Computed values

Q: What does DFT-PBEsol give for ZrSiO4 (space group P2, No. 3)?
A: The mean distance from Zr to its 4 nearest neighbours is 1.967 Å.